Computed values

When CoSi in P21/c is calculated with r²SCAN, the density is 6.85 g/cm³, the energy above competing phases is 29 meV/atom, the cohesive energy is 5.15 eV/atom and the states at Fermi level is 0.10 per eV per atom. In experiments on CoSi (FeSi type, P213), the density is 6.592 g/cm³ (X-ray).